Simulation summary

Task: estimate the r²SCAN+rVV10 result for SiCl4 adsorbed on bare Ru(0001) (coverage 0.99 per nm², intact) (remark: at best metastable, as a reacted form is lower in r2SCAN+rVV10).
Answer: shortest bond from adsorbate Cl to surface Ru 2.65 Å and largest Δd(Si-Cl) on adsorption 0.018 Å